Computed values

Formula & System & Method & Quadrupole coupling eQVzz/h of ⁷³Ge [MHz] & Net spin on the atom (in its Voronoi cell) [electrons] \\
\hline
argutite (GeO2) & substitutional vanadium impurity at the Ge site, charge 0, spin 1/2, about D2h symmetry, nucleus: Ge with 6 O at 1.87 to 1.92 Å, 2.89 Å from the atom with the most spin, mean of 2 alike & r²SCAN on HSE06 geometries & -17.9 & 0.011 \\